DFT results

- Cu with 0.11% Zr, 200 nm grains and Σ5(310) boundaries: PBE host-metal activation energy in the covered boundary 1.36 eV, energy of the segregated relative to the unsegregated state -1.80 eV
- 0.075% Zr-doped Cu with 200 nm grains and Σ5(310) GBs: PBE host-metal activation energy in the covered boundary 1.36 eV, energy of the segregated relative to the unsegregated state -1.80 eV
- Cu–Y alloy (Y content: 0.15%, crystallite size: 60 nm, grain boundary type: Σ5(100) twist): PBE host-metal activation energy in the covered boundary 0.920 eV, energy of the segregated relative to the unsegregated state -1.55 eV
- Cu with 0.3% Sn, 40 nm grains and Σ5(310) boundaries: our DFT code (PBE) with saddles host-metal activation energy in the covered boundary 0.891 eV, residual solute concentration in the matrix 0.018 at%, energy of the segregated relative to the unsegregated state -0.729 eV, log₁₀(τ/h) 1.82
- 0.3% Ca-doped Al with 50 nm grains and Σ5(310) GBs: our DFT code (PBE) with saddles host-metal activation energy in the covered boundary 1.06 eV, residual solute concentration in the matrix 0.045 at%, energy of the segregated relative to the unsegregated state -1.43 eV, log₁₀(τ/h) 3.35
- 0.15% In-doped Cu with 70 nm grains and Σ5(310) GBs: our DFT code (PBE) with saddles host-metal activation energy in the covered boundary 1.07 eV, residual solute concentration in the matrix 0.000 at%, energy of the segregated relative to the unsegregated state -0.846 eV, log₁₀(τ/h) 3.56
- 0.11% Ni-doped Al with 200 nm grains and Σ5(310) GBs: PBE saddle and defect formation energies host-metal activation energy in the covered boundary 1.07 eV
- 0.1% Y-doped Al with 200 nm grains and Σ5(310) GBs: VASP (PBEsol) with Borisov's relation host-metal activation energy in the covered boundary 1.30 eV, residual solute concentration in the matrix 0.036 at%, energy of the segregated relative to the unsegregated state -1.34 eV, log₁₀(τ/h) 3.61